Compound; System; Method; Remark; Result
chlorine abstraction from CpTiCl3* by AlH(CH₃)₂* to yield CpTiCl2* and AlH(CH₃)₂Cl* on the Al-terminated (110) surface of γ-TiAl; -; rev-vdW-DF2; "this method puts whole depositions too far uphill; a bond is so stretched that an adsorbate may be little more than its pieces"; Δ_rE for separately adsorbed species -0.98 eV
non-crystalline Al₂O₃ with 7.2 surface OH groups per square nanometer; "reaction WF6 → WF5* + F* at a full inhibitor layer of bis(dimethylamino)dimethylsilane (bound by SiMe2(NMe2)2 + H* → SiC4H12N* + C2H7N; 1.8 per nm²), less one molecule per cell,, slab cell with a surface area of 1.11 nm²"; rev-vdW-DF2//r2SCAN+rVV10; "not checked against measurements; one patch of a glass that a learned potential made; other bonds change too; the slab has a lower form"; reaction energy from the separated reactants to the adsorbed products -1.70 eV
Al(CH₃)I* → AlI* + CH₃* on Al-terminated Al₃Ti(110); -; RPBE//rev-vdW-DF2; this method puts whole depositions too far uphill; Δ_rE for separately adsorbed species 0.39 eV
reaction of adsorbed Mo(CH₂CHCHCH₂) with adsorbed O to give adsorbed Mo and adsorbed CH₂CHCH(CH₂)O on the (110) surface of molybdenum; -; r2SCAN+rVV10//rev-vdW-DF2; this method puts whole depositions too far uphill; Δ_rE for separately adsorbed species 2.02 eV
the reaction Ru(acac)(CO)* → Ru(acac)* + CO* on Al-terminated RuAl(100); acac: acetylacetonate; optB88-vdW//rev-vdW-DF2; this method puts whole depositions too far uphill; Δ_rE for separately adsorbed species 1.43 eV
H-passivated Si(001)-2×1, except at the reaction site, with a single subsurface Ga atom just below that site; reaction Ge2H6(g) → GeH3* + GeH3* (dissociative adsorption) at the two atoms of one dimer (bare Si and bare Si), lateral cell area of 2.36 nm²; r2SCAN+rVV10; "not checked against measurements; other bonds change too; the product isn't quite the equation's"; E_rxn (product vs. separated reactants) -0.79 eV
OSG network (SiCOH) of composition Si₂₂C₂₂O₃₃H₆₆ with as many CH3 groups as silicon atoms; reaction Si-CH3 + NH3 → Si-NH2 + CH4 of one molecule with one Si-CH3 bond, site selected as typical, Si–C distance 1.83 Å, first shell of 3 O and 1 C for the attacked Si, 3 H and 1 Si for the leaving C, Si–C–neighbor angles 110°, 111°, 111°; rev-vdW-DF2 on r2SCAN+rVV10 geometries; "the same calculation in r2SCAN+rVV10 missed its lab check on reaction energies; the glass is a bond-switching model; the molecule splits at another bond first"; overall reaction energy from the separated molecule and glass to the reacted glass and gaseous by-product (negative if exothermic) -0.63 eV
reaction H₂O* + I* → HI* + OH* on Si-terminated NiSi₂(111); -; r2SCAN+rVV10//rev-vdW-DF2; not checked against measurements; Δ_rE for separately adsorbed species 0.29 eV
splitting of SiCl₃CH₃* into co-products CH₃* and SiCl₃* on the (0001) face of ruthenium; -; rev-vdW-DF2; not checked against measurements; Δ_rE for separately adsorbed species -1.44 eV
clean copper (111) surface; "reaction RuO4 → RuO3* + O* at a full inhibitor layer of benzenethiol (bound by PhSH → C6H5S* + ½ H2; 5.4 per nm²), less one molecule per cell,, slab cell with a surface area of 1.48 nm²"; optB88-vdW//r2SCAN+rVV10; "not checked against measurements; the inhibitors move aside, over an unknown barrier"; reaction energy from the separated reactants to the adsorbed products -1.54 eV
reaction Cu(hfac)(vtms)* → Cu(vtms)* + hfac* on Al-terminated θ-CuAl2(001); hfac: hexafluoroacetylacetonate, vtms: vinyltrimethylsilane, SiC5H12; RPBE//rev-vdW-DF2; "this method puts whole depositions too far uphill; the surface itself rearranges"; Δ_rE for separately adsorbed species -1.00 eV
amorphous Si₃N₄ film surface with NH₂ and NH site densities of 4.3 and 4.3 nm⁻², respectively; reaction N-H* + Ru(EtCp)2 → N-Ru(EtCp)* + EtCpH (Ru(EtCp)2 = bis(ethylcyclopentadienyl)ruthenium), slab cell with a surface area of 1.16 nm²; rev-vdW-DF2//r2SCAN+rVV10; "not checked against measurements; its edge-sharing tetrahedra may be unusually reactive; one patch of a glass that a learned potential made; the slab has a lower form"; "reaction energy from the separated reactants to the adsorbed products 1.11 eV; ΔE, separated reactants → separated products 1.67 eV; reaction energy for desorption of the gaseous product 0.56 eV"
pristine TiN(100); "reaction triazole → C2H2N3* + H* (by N-H scission, on the surface's metal atoms; triazole = 1,2,4-triazole), slab cell with a surface area of 1.16 nm²"; optB88-vdW//r2SCAN+rVV10; not checked against measurements; reaction energy from the separated reactants to the adsorbed products -1.67 eV
dissociation of adsorbed SiCl₂OH into SiClOH* and Cl* on Si-terminated Mo₃Si(110); -; RPBE//rev-vdW-DF2; not checked against measurements; Δ_rE for separately adsorbed species 0.23 eV
Mo(NH)F* → Mo(NH)* + F* on the Mo/N-terminated β-Mo₂N(001) surface; -; optB88-vdW//rev-vdW-DF2; "this method puts whole depositions too far uphill; the program warned about an electronic state"; Δ_rE for separately adsorbed species 1.07 eV
the reaction CHCHC* → CHC* + CH* on Rh(111); -; r2SCAN+rVV10//rev-vdW-DF2; "not checked against measurements; the slab's lower magnetic state isn't used"; Δ_rE for separately adsorbed species -0.16 eV